First-principles data

According to HSE06, S_As (site 1 of 2) in Al3PAsSb (space group P3m1) (substitution level 1/8) has a calculated energy separation between the highest filled and lowest empty states of 0.000 eV.
At the LDA level, ordered Zr0.75Ti0.25Se2 (space group R-3m) shows a calculated energy separation between the highest filled and lowest empty states of 0.000 eV.